First-principles data

When He bound to the Si vacancy in titanium disilicide [Fddd] (helium with 1 Ti in its first coordination shell) is calculated with r²SCAN, the energy quantum of the softest of the three localised helium vibrations with the host held fixed is 47 meV, the intermediate ħω of the three localized He modes in a rigid host lattice is 58 meV and the highest of the three localised-mode energies of helium (frozen host) is 65 meV.